First-principles data

- bare Mo(110), ordered monolayer of the carboxylic acid C5H10O2 (R-COOH → RCOO* + ½ H2, R = butyl), 4.09 molecules per nm², 2 per cell: r2SCAN+rVV10 on rev-vdW-DF2 geometries (remark: this kind of calculation missed its lab check; such changes were mostly too negative; a carboxylate has bent over, and binds through its carbon too) coating-induced work function change -0.84 eV
- clean anatase TiO2(101) surface, ordered monolayer of the phosphonic acid C12H27O3P (R-PO(OH)2 → RPO3H* + H*, R = dodecyl, H* on a surface anion), 3.45 molecules per nm², 2 per cell: r2SCAN+rVV10 on rev-vdW-DF2 geometries (remark: this kind of calculation missed its lab check; such changes were mostly too negative) Φ_coated − Φ_uncoated (step in E_vac at zero band bending) -1.30 eV
- (100) face of bare copper, ordered monolayer of the phosphonic acid C10H6F17O3P (R-PO(OH)2 → RPO3* + H2, R = 1H,1H,2H,2H-perfluorodecyl), 2.25 molecules per nm², 1 per cell: optB88-vdW on rev-vdW-DF2 geometries (remark: this kind of calculation missed its lab check; such changes were mostly too negative; noisy by about 0.05 eV) coating-induced work function change 1.44 eV
- (110) face of bare tantalum, ordered monolayer of the thiol C10H5F17S (R-SH → RS* + ½ H2, R = 1H,1H,2H,2H-perfluorodecyl), 3.72 molecules per nm², 2 per cell: optB88-vdW on rev-vdW-DF2 geometries (remark: this kind of calculation missed its lab check; such changes were mostly too negative; noisy by about 0.05 eV) coating-induced work function change -0.15 eV